DFT results

Calculations on the reaction Ge-Se + H2O → Ge-OH + H-Se of one molecule with one Ge-Se bond in vitreous GeSe2 (for cleavage of one 2.34 Å bond selected for a low transition-state energy, where the attacked Ge has 4 Se neighbors and the departing Se has 2 Ge neighbors, with an Ge–Se–Ge angle of 103°) with r2SCAN+rVV10 (remark: a learned potential made the glass) yield a zero-point correction to the energy of the molecule beside the bond before it reacts (relative to the free gas and the empty glass) of 0.08 eV and a zero-point correction to the reaction energy (from the free gas and the empty glass) of -0.02 eV.

Calculations on the reaction Ge-Se + CH3OH → Ge-OCH3 + H-Se of one molecule with one Ge-Se bond in vitreous GeSe (at one 2.41 Å bond picked for a low transition state and for a low product, with the attacked Ge bonded to 1 Se and 3 Ge, and the leaving Se to 2 Ge at an angle of 113° to the bond) with r2SCAN+rVV10 (remark: a learned potential made the glass) yield a zero-point correction to the energy of the molecule beside the bond before it reacts (relative to the free gas and the empty glass) of 0.04 eV.

With r2SCAN+rVV10, we obtain for the reaction Si-O + CH3OH → Si-OCH3 + H-O of one molecule with one Si-O bond in amorphous carbon-doped silicon oxide (SiCOH) with a methyl/Si molar ratio of one third (represented by Si30C10O55H30) (scission of a representative 1.6 Å bond, with 4 O around the attacked silicon and 2 Si subtending 147° at the leaving oxygen) (remark: the glass is a bond-switching model) a zero-point correction to the energy of the molecule beside the bond before it reacts (relative to the free gas and the empty glass) of 0.07 eV and a zero-point correction to the reaction energy (from the free gas and the empty glass) of 0.07 eV.